| crystal | symmetry | theory | result | observed |
|---|---|---|---|---|
| K₄(CO₃)₂·3H₂O | C2/c, no. 15 | r2SCAN+rVV10 shifted to the HSE06 gap | refractive index for 589 nm light polarised parallel to the b-axis 1.52; principal refractive index at 589 nm (21° from a) 1.53; principal index of refraction at λ = 589 nm with vibration direction 52° from c 1.55 | refractive index = 1.483 (at 589 nm, middle principal value) |
| Ba₂AsP | Cm, no. 8 | r2SCAN+rVV10 shifted to the HSE06 gap | principal index of refraction at λ = 589 nm with vibration direction 26° from c 2.95; refractive index for 589 nm light polarised parallel to the b-axis 2.94; principal refractive index at 589 nm (35° from a) 3.46 | - |
| PbCo2V2O8 | I41cd | r2SCAN+U shifted to the HSE06 gap | refractive index for 589 nm light polarised normal to the c axis 2.35; refractive index for 589 nm light polarised parallel to the c-axis 2.32 | - |
| SrCaHgAs₂ (strontium calcium mercury arsenide) | Cmc2₁, no. 36 | r2SCAN+rVV10 shifted to the HSE06 gap | refractive index n_a at 589 nm 3.92; refractive index for 589 nm light polarised parallel to the b-axis 3.88; refractive index for 589 nm light polarised parallel to the c-axis 3.79 | - |
| AlSBr | Pca2₁, no. 29 | r2SCAN+rVV10 shifted to the HSE06 gap | refractive index n_a at 589 nm 1.99; refractive index for 589 nm light polarised parallel to the b-axis 2.01; refractive index for 589 nm light polarised parallel to the c-axis 2.01 | - |
| CaAgMgF₆ (calcium silver magnesium fluoride) | P4₂nm, no. 102 | r2SCAN shifted to the HSE06 gap | refractive index for 589 nm light polarised normal to the c axis 1.62; refractive index for 589 nm light polarised parallel to the c-axis 1.55 | - |
| K₂Hg₂PtCl₈ (potassium mercury platinum chloride) | C2/m, no. 12 | r2SCAN+rVV10 shifted to the HSE06 gap | principal index of refraction at λ = 589 nm with vibration direction 16° from c 1.87; refractive index for 589 nm light polarised parallel to the b-axis 1.87; principal refractive index at 589 nm (34° from a) 2.07 | - |
| mullite-type Bi₂Fe₂Al₂O₉ | - | r2SCAN+U shifted to the HSE06 gap | refractive index n_a at 589 nm 2.12; refractive index for 589 nm light polarised parallel to the b-axis 2.12; refractive index for 589 nm light polarised parallel to the c-axis 2.11 | - |
| CsMgPO4·6H2O | P63mc | r2SCAN+rVV10 shifted to the HSE06 gap | refractive index for 589 nm light polarised normal to the c axis 1.52; refractive index for 589 nm light polarised parallel to the c-axis 1.53 | - |
| BaRu(BO₃)₂ | R3̄, no. 148 | r2SCAN shifted to the HSE06 gap | refractive index for 589 nm light polarised normal to the c axis 5.02; refractive index for 589 nm light polarised parallel to the c-axis 1.94 | - |
| C₇H₈N₄ | P2₁2₁2, no. 18 | r2SCAN+rVV10 shifted to the HSE06 gap | refractive index n_a at 589 nm 1.76; refractive index for 589 nm light polarised parallel to the b-axis 1.86; refractive index for 589 nm light polarised parallel to the c-axis 1.65 | - |
| C18H32N4O4 | P-1 | r2SCAN+rVV10 shifted to the HSE06 gap | principal refractive index at 589 nm (40° from a) 1.51; principal refractive index at 589 nm (54° from a) 1.62; principal index of refraction at λ = 589 nm with vibration direction 31° from c 1.66 | - |